Task: estimate the r2SCAN meta-GGA result for interstitial Ga in zinc-blende AlAs (F-43m) (in the lowest form on its migration path) (remark: not checked against measurements).
Answer: relaxation volume for q = +1, EF at the VBM 15.4 Å³ and relaxation volume in charge state +1 with the Fermi level at the conduction band minimum 12.2 Å³

Q: What does transition-state theory on r2SCAN+rVV10 give for the reaction Si-N + HCl → Si-Cl + H-N of one molecule with one Si-N bond in a-Hf₂Si₂O₅N₂ (at one 1.72 Å bond picked as typical, with the attacked Si bonded to 2 O and 2 N, and the leaving N to 3 Si at angles of 109° and 128° to the bond) (remark: not checked against measurements; a learned potential made the glass; other bonds change too; may be several orders of magnitude too high; the search is unsure in glasses with a metal; includes the molecule's move from another atom, where it may react more easily; the attacked bond doesn't fully break; no tunnelling or back reaction)?
A: The log10(k/s⁻¹) at 25 °C, with the molecule already next to the bond is 10.5.

Q: What does r2SCAN meta-GGA give for an extra C atom in amorphous W36Si14N50 (in one cell, at the most stable site, with nearby atoms Si 1.83, W 2.09, W 2.15, W 2.31 Å away, without zero-point energy) (remark: not checked against measurements; the glass itself settled at a site, which makes this unsure; a most stable site has a host atom moved to another place, and a lower one may have been missed; a learned potential made the glass)?
A: The solution energy per atom at the lowest-energy site, referenced to diamond is -0.17 eV.

Task: estimate the HSE06//r2SCAN+rVV10 result for an isolated Fe adatom on single-layer hexagonal BN (remark: the same calculation in r2SCAN+rVV10 missed its lab check on barriers; it may desorb before it hops).
Answer: lowest hopping diffusion barrier 0.116 eV

Task: estimate the harmonic transition-state theory on RPBE//rev-vdW-DF2 result for H loss from SiH₄* to give SiH₃* and H* on the Si-terminated (112) facet of tetragonal-phase WSi₂ already carrying 16.9 F adatoms per nm² (1.24 nm² cell) (remark: the surface itself rearranges; the layer rearranges into a lower form than its reference; the layer rearranges into a higher form than its reference, and a lower one may exist; the layer has a lower arrangement that the search missed; may include a further rebuilding of the surface).
Answer: log10 of the reverse rate coefficient in s⁻¹ per surface site at 300 °C, for unit coverages of the reacting species -0.5

Task: estimate the rev-vdW-DF2 result for MoO2Br2 adsorbed on Si-terminated tetragonal MoSi2(112) precovered with 5.6 I per nm² (1.24 nm² cell) (remark: the surface itself rearranges; the layer rearranges into a higher form than its reference, and a lower one may exist; the search may have missed a lower arrangement of the layer).
Answer: intra-adsorbate Mo–O bond length 2.03 Å

Q: What does RPBE on rescaled r2SCAN geometries give for one additional Ar atom incorporated in an amorphous WN matrix (mean over cells, without zero-point energy) (remark: not checked against measurements; leaves out a cell with no converged saddle; for H in metallic glasses such barriers are mostly above the measured ones; a learned potential made the glass)?
A: The activation energy of permeation per atom, from Ar gas is 9.58 eV.

Task: estimate the r2SCAN meta-GGA result for vacancy-mediated sodium diffusion in AlSc (No. 221) (on Al's site, paired with a vacancy of Al) (remark: not checked against measurements; the whole cell distorts, so it may depend on the cell's size; an upper bound; activation energies built on it missed their lab check).
Answer: barrier to long-range 3D migration 2.89 eV and maximum saddle-point energy of the dopant-moving jumps, with the lowest dopant–vacancy pair as zero 1.23 eV

Task: estimate the BEEF-vdW on rescaled rev-vdW-DF2 geometries result for H in place of one Ti atom 2.2 Å below the TiN(100) surface (H sits at the side of the vacancy, whose formation is included) (remark: the same calculation in rev-vdW-DF2 missed its lab check on pure metals; reference state: run without spin, though it may be magnetic).
Answer: segregation energy relative to the equivalent site 4.2 Å below the surface (negative if this site is favored) -0.56 eV

Task: estimate the r2SCAN+rVV10 on r2SCAN geometries result for the recoil ejection of F from the surface of initially bare amorphous InGaZnO₄, then with 6.0 HF per nm² added (kick along the outward normal to the F atom, which has 1 F-Zn and 1 F-In bonds to the surface and lies 0.38 Å below the highest atom, 1.16 nm² cell at 0 K) (remark: not checked against measurements; a learned potential made the glass).
Answer: unrelaxed removal energy of neutral F (all atoms fixed) 5.78 eV

Q: What does r2SCAN meta-GGA give for a lithium atom occupying a silicon lattice site (Li_Si) in ruthenium monosilicide (No. 221)?
A: The Bader charge on Li is 0.84 e, the atomic magnetic moment of lithium is 0 μB, the V_rel is -3.0 Å³, the minimum Li-Ru distance is 2.59 Å and the minimum Li-Si distance is 2.84 Å.

Task: estimate the r2SCAN+rVV10//rev-vdW-DF2 result for TiCl₄* → TiCl₃* + Cl* over Al-terminated Al₃Ti(110) in the presence of 5.7 C₂H₅ per nm² (1.4 nm² cell) (remark: the same calculation in rev-vdW-DF2 missed its lab check on clean surfaces' barriers; the program warned about an electronic state; the layer rearranges into a higher form than its reference, and a lower one may exist; only an estimate, as no saddle converged; it binds differently on the clean surface).
Answer: transition-state destabilization relative to the clean surface, both energies referenced to the gas (positive = less stable) 2.61 eV

Q: What does a mean-field microkinetic model on r2SCAN+rVV10//rev-vdW-DF2 (worse than guessing on published processes) give for thermal ALD of Ni2Al3 on Al-terminated Ni2Al3(10-11) from Ni(acac)2, then Al(CH3)2Cl, then H2 (doses: 10 Pa for 2 s then 100 Pa for 10 s then 100 Pa for 10 s, with 5 s purges, acac: acetylacetonate) (remark: this model missed its lab check; the precursor already loosens a ligand as it lands; the model has no sink for the precursor's carbon, so any that stays limits growth; saturation is unsure, as dense layers rebuild the surface; the cycles deposit an excess of the co-reactant's metal, with solid Al2O3 favoured; the co-reactant alone keeps depositing its own metal; not yet steady)?
A: The net growth per cycle (GPC) of Al at 400 °C is 460 atoms/nm² and the net growth per cycle (GPC) of Ni at 400 °C is 0.00 atoms/nm².

Task: estimate the r2SCAN meta-GGA result for a Zn atom (bonded to 4 O; to 5 O without the defect; 3.17 Å from the defect) at interstitial H (charge -1; as H on metal; nearest metals Zn at 1.8 Å, In at 1.9 Å, In at 2.3 Å, Zn at 2.8 Å and Zn at 3.2 Å) in amorphous InZnO_x (In/Zn = 1/2) (remark: not checked against measurements; a learned potential made the glass; usually not the lowest form at this charge; includes a lasting rearrangement of the glass; without the cell's charged background, about 0.2 eV higher per unit of positive charge; with the core hole its sign may differ).
Answer: Zn 1s binding energy shift in the initial-state approximation, relative to the Zn mean in the pristine film 0.01 eV and ΔEB(Zn 1s, initial state) with respect to the same site in the defect-free cell 0.17 eV

Q: What does HSE06 hybrid DFT give for the vacancy–scandium complex (V_N–Sc_Al) in wurtzite aluminium nitride (in its lowest form at each charge) (remark: not checked against measurements)?
A: The ΔEf (q = 0) at a hydrostatic volume change ΔV/V0 = -1.5% is 88 meV, the ΔEf (q = 0) at a hydrostatic volume change ΔV/V0 = +1.5% is -95 meV, the strain-induced shift in formation energy under -2% in-plane biaxial strain on (001), charge state q = 0 is 318 meV, the strain-induced shift in formation energy under +2% in-plane biaxial strain on (001), charge state q = 0 is -368 meV, the change in defect formation energy at -1% strain under uniaxial stress along [100] for charge state 0, most favorable orientation is 40 meV and the change in defect formation energy at +1% strain under uniaxial stress along [100] for charge state 0, most favorable orientation is -101 meV.

Q: What does r2SCAN on r2SCAN+rVV10 geometries give for a surface O atom (bonded to Hf, and to Ga of the adsorbate; 0.1 Å above the adsorbate-free surface's top heavy atom) beside the adsorbed product of the step O-H* + O-Ga(OH)2* → (O)2Ga(OH)* + H2O (earlier: GaMe3 binds at O-H and loses Me as CH4, then H2O replaces the grafted group's Me with OH, releasing CH4 (twice)) on hydroxylated monoclinic HfO2(-111), with 2.3 terminal OH and 2.3 bridging OH per nm² (coverage 0.76 per nm²) (remark: the product may have lower forms)?
A: The ground-state Bader charge of O is -1.20 e and the Bader charge on O in the core-hole state, including the charge of the hole is -0.72 e.

Q: What does r2SCAN+rVV10//rev-vdW-DF2 give for the reaction SiH3SiH2SiH2* → SiH3SiH2* + SiH2* on Ni/Si-terminated NiSi(010) (axes b < a < c) (remark: not checked against measurements; an adsorbate has partly split)?
A: The ΔrE for separately adsorbed species is -1.01 eV.

Task: estimate the LAK on r2SCAN geometries result for a Ga atom (neighbours O at 1.87, 1.89, 1.98 and 2.30 Å; nearest metal Ga at 3.13 Å; 1.72 Å from the defect) with the most spin in its sphere at an O vacancy (charge +1; the missing O was bonded to 2 Ga and 1 Zn; nearest metals Ga at 1.7 Å, Ga at 2.5 Å, Zn at 2.6 Å, Ga at 2.9 Å and Ga at 3.5 Å) in amorphous In-Ga-Zn-O (In:Ga:Zn = 1:4:1) (remark: not checked against measurements; a learned potential made the glass; it may ionize in a larger cell; the isotropic part lacks core polarization; this form is never the stable one in HSE06).
Answer: isotropic component of the ⁶⁹Ga hyperfine coupling tensor 3486 MHz, ⁶⁹Ga principal hyperfine coupling (smallest in magnitude) 3418 MHz, gallium-69 principal hyperfine parameter A of intermediate magnitude 3421 MHz and largest-magnitude ⁶⁹Ga A-tensor principal component 3618 MHz

Task: estimate the LAK on r2SCAN geometries result for a Zn atom (with a share of the trapped electrons; neighbours O at 1.96, 2.10 and 2.13 Å; nearest metal Ga at 2.59 Å; 1.66 Å from the defect) at an O vacancy (charge 0; the missing O was bonded to 2 Ga and 1 Zn; nearest metals Ga at 1.6 Å, Zn at 1.7 Å, Ga at 2.8 Å, Zn at 3.0 Å and Ga at 3.2 Å) in amorphous GaZnO_x (Ga/Zn = 1/1) (remark: such values missed their lab check; a learned potential made the glass).
Answer: C_Q(⁶⁷Zn) 29.9 MHz and electric field gradient asymmetry parameter 0.87

Task: estimate the optB88-vdW//rev-vdW-DF2 result for the reaction Ni(EtCp)2(g) + 2 SiH2I2(g) → NiSi2(s) + 2 cyclo[C(CHCH3)CHCHCHCH](g) + 3 H2(g) + 2 I2(g) (remark: this method missed its lab check, putting depositions too far uphill).
Answer: reaction energy (electronic) 2.90 eV, free energy of reaction, ΔGr, at 200 °C and a partial pressure of 1 bar for each gas 0.22 eV, free energy of reaction, ΔGr, at 300 °C and a partial pressure of 1 bar for each gas -0.26 eV and free energy of reaction, ΔGr, at 400 °C and a partial pressure of 1 bar for each gas -0.74 eV

Q: What does rev-vdW-DF2 give for the band of the symmetric C-H stretch of CH3 bonded to C (4 modes per cell) at the reacting site after the step Si-H* + Ir(acac)3 → Si-Ir(acac)2* + Hacac on Si(100)-(2×1), with one H on each dimer atom (1.2 nm² cell) (remark: the product may have lower forms)?
A: The average length of the stretching bonds is 1.102 Å.

Q: What does harmonic transition-state theory on RPBE//rev-vdW-DF2 give for the reaction Si2H6* → 2 SiH3* on Si-terminated CoSi2(111) precovered with 1.3 iPr-amd per nm² (1.49 nm² cell, iPr-amd: N,N'-diisopropylacetamidinate) (remark: the reactant is unbound in this method, so this means little)?
A: The log10(k1/s⁻¹), forward step, T = 200 °C is -11.8, the log10(k1/s⁻¹), forward step, T = 300 °C is -7.9 and the log10(k1/s⁻¹), forward step, T = 400 °C is -5.1.

Q: What does B3LYP-D4/C-PCM give for the second transition state in the aqueous cleavage of the Si-O bond of SiF3-OH by H3PO4 (3 further explicit waters, etchant at 1 mol/L, associative path; at this point: H transfer)?
A: The Si(central)–O(leaving) bond length is 1.778 Å and the imaginary frequency (absolute value) is 473 cm⁻¹.

Q: What does HSE06-D3(BJ) give for the band of the O-H stretch of weakly hydrogen-bonded OH bonded to Hf and Si (one mode per cell) at the reacting site after the step (O)2HfCl2* + H2O → (O)2HfCl(OH)* + HCl (earlier: HfCl4 binds at O-H and loses Cl as HCl, then the grafted group loses Cl as HCl to another O-H) on a-SiO₂ with 4.1 surface OH sites per nm² (1.5 nm² cell) (remark: not checked against measurements; one small patch, and a learned potential made the glass; the product may have lower forms)?
A: The out-of-plane IR intensity per cell is 34 km/mol.